Simulation summary

Formula  Space group  Case  Theory  ΔE_sub [eV]
Y4InS2  P2_1/m  Sn_In center, 1 in 4  PBEsol  -0.65